yttrium bismuth chromium oxide YBiCr₂O₆ (R3, rhombohedral), (0001) plane strained biaxially by +2.4% | DFT-PBE | (0001) out-of-plane strain: -3.097 %